Within r²SCAN-D4//ωB97X-D3(BJ), the protonolysis reaction SiCl(CH3)2(NH2)(g) + NH3(g) → SiCl(CH3)(NH2)2(g) + CH4(g) is found to have a reaction enthalpy at 298 K of -65.9 kJ/mol.